First-principles data

compound & symmetry & system & theory & relative DMFT spectral weight of the magnetic ions at the poorer gap edge (taken as 0 for no gap or a gap set by a wide band) [%] \\
\hline
BaMnAsH & #129 & double counting: following, kelvin: 600 & PBEsol+DMFT at 600 K & 27 \\
L21 Ru2FeSi & - & double counting: fixed, kelvin: 600 & PBEsol+DMFT at 600 K with a fixed double counting & 0.0 \\